| crystal | symmetry | system | functional | mean screening shift of Co 2p3/2 [eV] |
|---|---|---|---|---|
| YCoGe2 | Cmcm | element: Co | r2SCAN meta-GGA | -0.11 |
| LaCoSi2 | Cmcm | element: Co | r2SCAN meta-GGA | -0.12 |